Simulation summary

low-density amorphous InGaZnO4 (4.75 g/cm³), O atom (bonded to 1 In and 2 Ga; 2.49 Å from the defect) at interstitial H (charge -1; as H on metal; nearest metals Zn at 1.6 Å, In at 2.1 Å, Zn at 2.1 Å, Ga at 3.0 Å and In at 3.2 Å); r2SCAN (remark: such values missed their lab check; a learned potential made the glass; usually not the lowest form at this charge); quadrupole coupling C_Q of ¹⁷O 4.91 MHz; field-gradient asymmetry η 0.23
amorphous 1:2:1 indium-gallium-zinc oxide, O atom (bonded to 2 Ga and 1 Zn; 2.77 Å from the defect) (the higher in coupling of 2 such) at an O vacancy holding one H (charge -1; as H on metal; the missing O was bonded to 1 In, 1 Ga and 1 Zn; nearest metals Ga at 1.7 Å, In at 2.1 Å, Zn at 2.5 Å, Ga at 2.9 Å and Ga at 3.1 Å); r2SCAN (remark: such values missed their lab check; a learned potential made the glass; it may ionize in a larger cell; metals trap two of the electrons, and in HSE06 such forms are almost never as stable as charge +1); quadrupole coupling C_Q of ¹⁷O 3.75 MHz; field-gradient asymmetry η 0.42